Calculated properties

Formula, Symmetry, System, Functional, Remark, Result
bixbyite In2O3, Ia-3, "Zn on In's site, charge +1, spin 1, on the In site with 6 O at a mean 2.19 Å, about C2 symmetry, nucleus: In with 6 O at 2.11 to 2.25 Å, 4.36 Å from the atom with the most spin, mean of 2 alike", PBEsol on HSE06 geometries, "a lower, rearranged state exists", e²Qq/h of ¹¹⁵In -134 MHz; N↑ − N↓ in the atom's Voronoi cell 0.000 electrons
InGaZnO4, P2/m, "Ga-site Re (Re_Ga), Ga and Zn ordered in rows, charge +3, spin 1/2, about Cs symmetry, nucleus: In with 6 O at 2.11 to 2.36 Å, 3.72 Å from the atom with the most spin, mean of 2 alike", DD-PBE0 on HSE06 geometries, "the sign means little, as η is near 1", e²Qq/h of ¹¹⁵In 188 MHz